The (100) surface of AlTaO4 (C2/m) (17.4 Å film) was studied in LDA (remark: doubtful: it includes the strain energy of another functional's geometry), where its γ_surf equals 1.8 J/m^2.
Within rigid-ion Morse (force field), the ordered Mg0.5Zn0.5O(010) surface (No. 8) (8.2 Å film) is found to have a γ_surf of 1.3 J/m^2.